{"compound": "MgSO3·5H2O", "space_group": "P1", "method": "r2SCAN+rVV10", "shear modulus [GPa]": 17, "Young's modulus [GPa]": 45}
{"compound": "Zn4SbSe2Br", "space_group": "I-42m", "method": "DFT (r2SCAN)", "shear modulus [GPa]": 21, "Young's modulus [GPa]": 54}
{"compound": "zinc thiogallate", "space_group": "P-3m1", "method": "DFT (r2SCAN)", "shear modulus [GPa]": 23, "Young's modulus [GPa]": 60}
{"compound": "HfAlB4", "space_group": "Pbam", "method": "DFT (r2SCAN)", "shear modulus [GPa]": 166, "Young's modulus [GPa]": 397}
{"compound": "BiFe2SbO6", "space_group": "Cmc2_1", "method": "DFT (r2SCAN)", "shear modulus [GPa]": 41, "Young's modulus [GPa]": 103}
{"compound": "NiAl3O6", "space_group": "P1", "method": "r2SCAN+U", "shear modulus [GPa]": 131.4, "Young's modulus [GPa]": 333}
{"compound": "CoFe2ScIn2AlO10", "space_group": "R3m", "method": "r2SCAN+U", "shear modulus [GPa]": 72, "Young's modulus [GPa]": 192}
{"compound": "ZrMo3B2C2", "space_group": "Amm2", "method": "DFT (r2SCAN)", "shear modulus [GPa]": 185, "Young's modulus [GPa]": 457}
{"compound": "Ni12Ga7GeAs4", "space_group": "Pm", "method": "DFT (r2SCAN)", "shear modulus [GPa]": 61, "Young's modulus [GPa]": 159}
{"compound": "V2ReMn", "space_group": "Fm-3m", "method": "DFT (r2SCAN)", "shear modulus [GPa]": 118, "Young's modulus [GPa]": 285}
{"compound": "RhVO4", "space_group": "Cmmm", "method": "DFT (r2SCAN)", "shear modulus [GPa]": 90, "Young's modulus [GPa]": 244}
{"compound": "ScMoFeRu3Ga2", "space_group": "Cmme", "method": "DFT (PBEsol)", "shear modulus [GPa]": 90, "Young's modulus [GPa]": 236}
{"compound": "MoMn3C2", "space_group": "P-3m1", "method": "DFT (r2SCAN)", "shear modulus [GPa]": 96, "Young's modulus [GPa]": 224}
{"compound": "Co2O(AsO4)", "space_group": "C2/c", "method": "r2SCAN+U", "shear modulus [GPa]": 64, "Young's modulus [GPa]": 164}
{"compound": "Ta6Mn23", "space_group": "Fm-3m", "method": "DFT (r2SCAN)", "shear modulus [GPa]": 87, "Young's modulus [GPa]": 207}
{"compound": "YSiO2N", "space_group": "Pnma", "method": "DFT (r2SCAN)", "shear modulus [GPa]": 142, "Young's modulus [GPa]": 357}